ditantalum carbide (P-3m1), Li dissolved, rich limits from the elemental reference phases or the onset of spontaneous vacancy formation, neglecting secondary compound phases; PBEsol on r²SCAN geometries (remark: the same calculation in r2SCAN missed its lab check); activation energy for Ta-vacancy-mediated diffusion at equilibrium under Ta-rich conditions, referenced to the most stable site: 8.27 eV; activation energy for Ta-vacancy-mediated diffusion at equilibrium under C-rich conditions, referenced to the most stable site: 7.27 eV